Crystal & Space group & Case & Functional & Remark & Calculated electronic band gap [eV] \\
\hline
tetragonal Cd₅OS₄ (100) & I-4m2, tetragonal & 4.1 Å film & HISS & doubtful: the cells may differ in a second way, such as a distortion that only some of them made, so their differences needn't come from the stated change & 2.95 \\